Computed values

## cubic TaC, uniaxially strained by -1.5% along [111]
PBEsol results
remark: without LO-TO splitting
top optical phonon: 571 cm⁻¹